t-Hf0.25Zr0.75O2 (space group P42/nmc) with uncompensated vacancies on 1.56% of the O sublattice, no applied stress, one SQS realization with cell contents Zr24Hf8O63 / LDA (remark: not checked against measurements) / short lattice constant of the pseudocubic cell 5.022 Å / pseudocubic lattice parameter b_pc, with a_pc ≤ b_pc ≤ c_pc 5.022 Å / pseudocubic long-axis length 5.106 Å
HfO2 in the tetragonal P42/nmc structure with Be replacing 3.12% of the cations, charge-balanced by vacancies on 1.56% of the O sites, in-plane lattice fixed to the polar phase's (111) plane at +2% biaxial strain, most stable orientation of this phase, one Hf31BeO63 special quasirandom structure / r2SCAN+rVV10 (remark: not checked against measurements; the tetragonal cell is distorted, and is tetragonal only on average) / short lattice constant of the pseudocubic cell 5.054 Å / pseudocubic lattice parameter b_pc, with a_pc ≤ b_pc ≤ c_pc 5.107 Å / pseudocubic long-axis length 5.182 Å
(Lu,Nb)-codoped HfO2 in the non-polar Pbcn phase, with Lu on 6.25% and Nb on 6.25% of cation sites, no applied stress, one SQS realization with cell contents Hf28Lu2Nb2O64 / r2SCAN (remark: not checked against measurements) / short lattice constant of the pseudocubic cell 4.911 Å / pseudocubic lattice parameter b_pc, with a_pc ≤ b_pc ≤ c_pc 5.223 Å / pseudocubic long-axis length 5.745 Å
Hf0.5Zr0.5O2:C (12.5 cat%) in the monoclinic P21/c phase, no applied stress, one SQS realization with cell contents Hf14Zr14C4O64 / LDA (remark: not checked against measurements) / short lattice constant of the pseudocubic cell 5.084 Å / pseudocubic lattice parameter b_pc, with a_pc ≤ b_pc ≤ c_pc 5.137 Å / pseudocubic long-axis length 5.275 Å
monoclinic (P21/c) ZrO2 with Y on 3.12% of the cation sites and Ta on 3.12% of the cation sites, stress-free, one quasi-random Zr30YTaO64 cell / LDA (remark: not checked against measurements) / short lattice constant of the pseudocubic cell 5.088 Å / pseudocubic lattice parameter b_pc, with a_pc ≤ b_pc ≤ c_pc 5.185 Å / pseudocubic long-axis length 5.239 Å
monoclinic (P21/c) HfO2 with Sr on 6.25% of the cation sites and compensating vacancies on 3.12% of the O sites, clamped to the polar phase's (001) plane at 0% biaxial strain, in its own lowest orientation, one quasi-random Hf30Sr2O62 cell / r2SCAN+rVV10 (remark: not checked against measurements) / short lattice constant of the pseudocubic cell 5.021 Å / pseudocubic lattice parameter b_pc, with a_pc ≤ b_pc ≤ c_pc 5.258 Å / pseudocubic long-axis length 5.291 Å
monoclinic (P21/c) ZrO2 with La on 3.12% of the cation sites and Ta on 3.12% of the cation sites, stress-free, one quasi-random Zr30LaTaO64 cell / r2SCAN (remark: not checked against measurements) / short lattice constant of the pseudocubic cell 5.168 Å / pseudocubic lattice parameter b_pc, with a_pc ≤ b_pc ≤ c_pc 5.239 Å / pseudocubic long-axis length 5.337 Å
antipolar Pbca Hf0.5Zr0.5O2 with cation-site fractions of 12.5% Mo and 6.25% compensating vacancies, no applied stress, one SQS realization with cell contents Zr14Hf12Mo4O64 / PBEsol (remark: not checked against measurements) / short lattice constant of the pseudocubic cell 4.980 Å / pseudocubic lattice parameter b_pc, with a_pc ≤ b_pc ≤ c_pc 5.044 Å / pseudocubic long-axis length 5.224 Å